{"compound": "Na2InAlSe2S2", "space_group": "C2", "method": "HSE06", "remark": "doubtful: it includes the strain energy of another functional's geometry", "enthalpy of mixing ΔH_mix from the I-4 end members Na2InAlSe4 and Na2InAlS4 [meV atom⁻¹]": 3.284}